Calculated properties

amorphous SiO$_2$ with a surface OH density of 4.1 nm⁻², C atom (in C4H11O3Si; bonded to 2 H, O and C; one of 2 alike) of the adsorbed product of the step O-Si(OEt)3* + H2O → O-Si(OH)(OEt)2* + EtOH (earlier: Si(OEt)4 binds at O-H and loses OEt as EtOH), at a coverage of 0.69/nm²
functional: HSE06 ΔSCF on r²SCAN+rVV10 geometries
remark: its lab check passed, but had no case like this; one small patch, and a learned potential made the glass; the surface is metastable, as it has a lower form; the product may have lower forms
E$_B$(C 1s) (adsorbate-free surface E$_{vac}$ = 0, calibrated to one experimental line): 292.19 eV